Computed values

With r²SCAN+rVV10, we obtain for an Ca atom adsorbed on free-standing graphene containing a divacancy with 4 O-for-C substitutions around its edge (saddle-point geometry for through-sheet diffusion) (remark: the spin state depends on the k-mesh) a Hirshfeld-partitioned spin magnetization on Ca of 0.03 μ_B and a total magnetic moment of 0.02 μ_B.